{"formula": "amorphous In-Ga-Zn oxide (In:Ga:Zn = 1:3:2)", "case": "Ga atom (bonded to 4 O; 2.89 Å from the defect) at interstitial H (charge +1; as a hydroxyl; nearest metals Ga at 2.3 Å, Zn at 2.7 Å, In at 2.7 Å, Ga at 2.9 Å and In at 2.9 Å)", "xc": "LAK on r2SCAN geometries", "remark": "such values missed their lab check; a learned potential made the glass", "quadrupole coupling C_Q of ⁷¹Ga [MHz]": 12.2}
{"formula": "gas-phase dissociative electron attachment e⁻ + Si(iPr)Cl3 → Si(iPr)Cl2⁻ + Cl", "xc": "ωB97M-V//ωB97X-D3(BJ)", "remark": "not checked against measurements", "thermochemical threshold energy at 0 K [eV]": 2.55}
{"formula": "*CCHCHCHC + *O → *CCHCCHC + *OH on Ru(0001)", "xc": "RPBE//rev-vdW-DF2", "remark": "not checked against measurements", "reaction energy (each species adsorbed separately) [eV]": 1.36}
{"formula": "a-SiO2 (4.1 OH/nm²)", "case": "reaction O-H* + Ru(EtCp)2 → O-Ru(EtCp)* + EtCpH (Ru(EtCp)2 = bis(ethylcyclopentadienyl)ruthenium) at a full inhibitor layer of methanesulfonic acid (bound by MeSO3H + OH* → CH3SO3* + H2O; 3.4 per nm²), supercell area 1.45 nm², p_gas = 10 Pa", "xc": "transition-state theory on HSE06-D3(BJ)//r2SCAN+rVV10", "remark": "not checked against measurements; a spectator ligand has slipped on or left its metal; one patch of a glass that a learned potential made; the slab has a lower form; with estimated vibrations", "log10 of the net rate per site in s⁻¹, ignoring competing reactions (150 °C)": -42.5, "log10 of the net rate per site in s⁻¹, ignoring competing reactions (250 °C)": -35.0, "log10 of the net rate per site in s⁻¹, ignoring competing reactions (350 °C)": -29.8}
{"formula": "step Al(Me-amd)I2_ads → Al(Me-amd)I_ads + I_ads over Al/Sc-terminated Al3Sc(111)", "case": "Me-amd: N,N'-dimethylacetamidinate", "xc": "r2SCAN+rVV10//rev-vdW-DF2", "remark": "the same calculation in rev-vdW-DF2 missed its lab check; an adsorbate has partly split", "activation barrier from the adsorbed reactant [eV]": 0.13}
{"formula": "wurtzite AlN with Mg on 12.5% of the cation sites and Hf on 12.5% of the cation sites", "case": "stress-free, one quasi-random Al36Mg6Hf6N48 cell, lowest unconstrained path found for polarization reversal in 48 formula units", "xc": "r2SCAN+rVV10", "volume per cation site (at the transition state) [Å³]": 22.61, "c/a ratio (at the transition state)": 1.566, "calculated band gap (at the transition state) [eV]": 2.89}
{"formula": "gaseous Sb(NH2)", "case": "name: amidoantimony", "xc": "CCSD(T)//ωB97X-D3(BJ)", "remark": "not checked against measurements; a ground state's spin is unsure", "vertical ionization energy [eV]": 7.50, "adiabatic ionization energy [eV]": 7.32, "vertical electron affinity [eV]": 0.87, "adiabatic electron affinity [eV]": 0.96}
{"formula": "hydrogenated amorphous SiCN with 21 atomic percent hydrogen (simulated as Si46N32C26H28)", "case": "one NH3 molecule", "xc": "r2SCAN+rVV10", "remark": "not checked against measurements; the glass is a bond-switching model; for the intact gas, which may also react with the glass; in some cells counted from a lower form of the glass", "solution energy at the lowest site (from the free gas, negative if bound, median over 5 cells) [eV]": -0.73, "solution energy at the lowest site with zero-point energy (from the free gas, negative if bound, median over 5 cells) [eV]": -0.68}